| Formula | Symmetry | System | Functional | Result |
|---|---|---|---|---|
| Rh₄IrNb₅ | P4/mmm | (110) facet, 8.0 Å film | HSE06 | theoretical band gap E_g 0.00 eV |
| wolframite-type scandium tantalate | P2/c | Au_Sc defect, 1 in 4 | PBEsol | ΔE_sub 10.85 eV |